r2SCAN+rVV10 with HSE06 band edges run on ReO3-type ScF₃(110) deposited on cubic ZnSe(110) finished: valence band offset (ScF₃ relative to ZnSe) = -5.10 eV, conduction band offset (ScF₃ relative to ZnSe) = 1.35 eV